Calculated properties

We ran r²SCAN on TiPt4Al in Cmmm (using the TiCu4Al cell parameters) and found that its D(E) averaged from about 0.2 eV below to about 0.2 eV above EF is 0.521 states/eV per atom.
We ran PBEsol on HSE06 bands+SOC on ZrAuAl in F-43m and found that its spherically averaged electron mobility μn (300 K) is 459.9 cm²/Vs and its μp at room temperature (isotropic average) is 759.8 cm²/Vs.
When CaZn2P2 in P-3m1 is calculated with HSE06@PBE, the calculated energy band gap is 1.58 eV.
When YCdSi in P-62m is calculated with r²SCAN, the phonon resistivity ρph perpendicular to c at room temperature is 102.7 μΩ cm, the phonon contribution to the c-axis resistivity at room temperature is 91.88 μΩ cm, the electron-phonon coupling constant λ is 0.775 and the electronic mean free path ℓ at room temperature is 2.299 nm.
When WSe3 in Im-3 is calculated with PBEsol, the mean atomic volume is 21.7 Å³ per atom.
When MgSc2GeO6 in R3 is calculated with r²SCAN, the static dielectric constant κ is 14.6.
When Be3Zn2O5 in R3m is calculated with MACE-MPA-0+D3(BJ) (machine-learned potential), the E_form is -2.21 eV atom⁻¹.
When Cd4Zn3S7 in R3m is calculated with PBEsol, the lowest optical phonon frequency at Γ (imaginary shown as negative) is 25.67 cm⁻¹.